Re2Mo2S2Se5Te (P3m1), 4 + 4 superlattice by PBE+D3(BJ) -> theoretical bandgap 0.00 eV
AlInPBr (Pm), 2 + 2 superlattice by revPBE+D3(BJ) -> theoretical bandgap 1.01 eV
trigonal PtSeTe (P3m1) by rSCAN -> theoretical bandgap 0.00 eV
FeW (Pm-3m), 1 + 1 superlattice by MS2 -> theoretical bandgap 0.00 eV
zinc-blende gallium phosphide by HSE06@PBE -> theoretical bandgap 2.24 eV [expt.: band gap = 2.24 eV (300 K)]
tetragonal FGe₂Y₃ (P4̄m2) by DFT-PBEsol -> theoretical bandgap 0.00 eV
cadmium bromide, nanosheet, parallel bilayer, Br-on-Br stacking by GLLB-SC -> theoretical bandgap 5.25 eV
Al2LaSbO6 (P4/mmm), 1 + 1 superlattice by r2SCAN0+D4 -> theoretical bandgap 4.89 eV